Simulation summary

With DFT (PBEsol), we obtain for barium aluminum tantalate (space group Fm3̄m) a lowest Γ-point phonon frequency excluding acoustic modes (imaginary reported as negative) of 135.1 cm^-1.
With DFT (PBEsol), we obtain for NbRu5Si4 (space group P4/mmm) a lowest Γ-point phonon frequency excluding acoustic modes (imaginary reported as negative) of 37.55 cm^-1.
Calculations on CsNaCdSe2 (space group I-4m2) with DFT (PBEsol) yield a lowest Γ-point phonon frequency excluding acoustic modes (imaginary reported as negative) of 43.37 cm^-1.
With DFT (PBEsol), we obtain for Rb2AuH5 (space group I4mm) (+2.4% biaxial strain in the (001) plane) a lowest Γ-point phonon frequency excluding acoustic modes (imaginary reported as negative) of 59.07 cm^-1.